Calculated properties

When Bi16TcBa39O16 (space group I4/mmm) is calculated with r2SCAN+rVV10, the volume per atom is 33.5 Å3/atom.
When Hf3ScC4 (space group Pm-3m) is calculated with DFT (PBEsol), the D_calc is 10.69 g/cc, the formation energy with respect to competing phases is 48 meV atom⁻¹ and the N(EF) is 0.26 per eV per atom.
We ran r2SCAN+rVV10 on GdI3 (space group R-3) and found that its modulus of rigidity (G) is 7 GPa and its E is 17 GPa.
We ran r2SCAN meta-GGA on Cu4ScY (space group F-43m) and found that its E_f is -0.17 eV atom⁻¹.
When Al7RbO2N6 (space group I-4m2) is calculated with r2SCAN+rVV10, the D_calc is 3.60 g/cc, the formation energy with respect to competing phases is 74 meV atom⁻¹ and the cohesive energy per atom is 5.74 eV atom⁻¹.
We ran r2SCAN+rVV10 on ScCuTe2 (space group P3m1) and found that its volume per atom is 25.6 Å3/atom.
When Mo2Na2S3 (space group P-1) is calculated with r2SCAN meta-GGA, the modulus of rigidity (G) is 23 GPa and the E is 59 GPa.
We ran DFT-LDA on C54 TiGe2 (space group Fddd) and found that its magnetic moment is 0.00 μB per atom.